Simulation summary

Compound  Symmetry  Case  Method  Remark  Surface energy [J/m²]  measured
Mo2 Ni1 W3 (010) surface  Amm2  4.8 Å film  PET-OMat-S (machine-learned potential)  -  3.09  -
Nb1 Ni8 (100) surface  I4/mmm  15.0 Å film  HSE  doubtful: it includes the strain energy of another functional's geometry  1.53  -
Ge1 In4 S3 (100) surface  Pmmn  8.3 Å film  r²SCAN+SOC  doubtful: it includes the strain energy of another functional's geometry  0.37  -
Au2 In1 Ni1 (100) surface  I4/mmm  8.1 Å film  HSE  doubtful: it includes the strain energy of another functional's geometry  1.05  -
Co2 Fe3 Rh1 (110) surface  P4/mmm  4.0 Å film  PET-OMat-S (machine-learned potential)  -  2.11  -
Bi1 In1 Sn1 (110) surface  F$\bar{4}$3m  5.2 Å film  PET-OMat-S (machine-learned potential)  -  0.22  -
C1 Mg2 Rh6 (111) surface  Fm$\bar{3}$m  18.1 Å film  vdW-DF2  doubtful: it includes the strain energy of another functional's geometry  1.41  -
Co1 Si1 V1 (001) surface  Pnma  13.5 Å film  PET-OMat-S (machine-learned potential)  -  2.82  -
Ag2 W5 (110) surface  C2/m  4.4 Å film  GGA-PBEsol  -  2.85  -
RbLiCl2  P4/nmm  (100) surface, 9.4 Å film  HSE12s  doubtful: it includes the strain energy of another functional's geometry  0.19  -
PtSn4  P4/nbm  (001) surface, 11.2 Å film  GGA-PBEsol  -  0.48  -
B6 Mg1 Sc2 (10$\bar{1}$0) surface  P6/mmm  14.0 Å film  PET-OMat-S (machine-learned potential)  -  2.81  -
Ag2 Ge1 Te3 (010) surface  Cmc2$_{1}$  3.8 Å film  r²SCAN+D3(BJ)-ATM  -  0.29  -
Fe5As  Cmmm  (010) surface, 5.9 Å film  r²SCAN+SOC  doubtful: it includes the strain energy of another functional's geometry  2.84  -
tungsten dinitride (10$\bar{1}$1) surface  P6$_{4}$22  15.8 Å film  r²SCAN  -  1.71  -
hcp gold (11$\bar{2}$0) surface  -  8.6 Å film  DFT-LDA  doubtful: it includes the strain energy of another functional's geometry  1.61  Au (fcc, Fm-3m): mean surface energy 1.4 J/m²
Al1 Ga2 Sr1 (001) surface  Pnma  5.7 Å film  WC  doubtful: it includes the strain energy of another functional's geometry  0.91  -
Al1 Au4 (001) surface  P2$_{1}$3  13.8 Å film  MACE-MPA-0 (machine-learned potential)  -  0.84  -
As1 Ir1 Zr1 (10$\bar{1}$0) surface  P$\bar{6}$2m  22.7 Å film  PET-MAD-S 1.6 (machine-learned potential)  -  1.87  -
Mo1 Si1 V1 (10$\bar{1}$0) surface  P$\bar{6}$2m  17.2 Å film  r²SCAN  -  2.61  -
Pt3 U1 (0001) surface  P6$_{3}$/mmc  9.9 Å film  DFT-LDA  -  1.62  -
S2 Se1 Zn3 (11$\bar{2}$0) surface  P3m1  7.7 Å film  r²SCAN  -  0.47  -
Sc1 Te2 Y2 (101) surface  P4/mbm  12.4 Å film  MACE-MPA-0 (machine-learned potential)  -  0.81  -
As2 Hf4 P1 Sb1 (11$\bar{2}$0) surface  P$\bar{6}$m2  9.4 Å film  MACE-MPA-0 (machine-learned potential)  -  1.26  -
Hg2STe  I-42d  (110) surface, 4.4 Å film  HSE  doubtful: it includes the strain energy of another functional's geometry  0.08  -
Ag1 Sb1 Se1 (010) surface  Pnma  6.4 Å film  GGA-PBEsol  -  0.25  -
carbon nitride imide (HC$_{2}$N$_{3}$)  -  (110) surface, 11.6 Å film  GGA-PBEsol  -  0.40  -
MgCoB  P4/nmm  (101) surface, 11.9 Å film  r²SCAN  -  2.10  -
Ag3Zn3In  P63/m  (0001) surface, 11.6 Å film  HSE12s  doubtful: it includes the strain energy of another functional's geometry  0.67  -
Cu1 Si1 Zr1 (001) surface  Pnma  7.2 Å film  GGA-PBEsol  -  2.49  -
In1 Pt2 Pu2 (100) surface  P4/mbm  3.8 Å film  r²SCAN  not the ground state; doubtful: it includes the strain energy of another functional's geometry  1.24  -
Mn2Rh3Si  Cmmm  (010) surface, 6.3 Å film  GGA-PBEsol  -  1.97  -